Task: estimate the r2SCAN+U result for MnCoO4 (C2/c).
Answer: density 4.66 g/cm³

Q: What does HSEsol give for Be7Se4S3 (R3)?
A: The theoretical least direct gap is 4.14 eV, the density is 3.62 g/cm³ and the energy above competing phases is 10 meV/atom.